Simulation summary

At the r2SCAN molecular dynamics level, the recoil ejection of SiF2(OH) from the surface of rearranged amorphous SiO2 with free OH, then modified by adding 5.5 HF per nm² (T = 0 K, supercell area 1.45 nm², one trajectory following a 14.24 eV outward normal recoil of the whole SiF2(OH) species, with its Si atom 1.40 Å deeper than the topmost atom and 1 Si–O bond to the surface) (remark: a learned potential made the glass) shows a restoring force on the SiF2(OH) group at t = 10.3 fs of 5.21 eV/Å, a restoring force on the SiF2(OH) group at t = 19.3 fs of 5.62 eV/Å, a restoring force on the SiF2(OH) group at t = 31.3 fs of 5.66 eV/Å, a restoring force on the SiF2(OH) group at t = 44.8 fs of 5.10 eV/Å, a restoring force on the SiF2(OH) group at t = 62.8 fs of 3.43 eV/Å and a restoring force on the SiF2(OH) group at t = 91.3 fs of 1.44 eV/Å.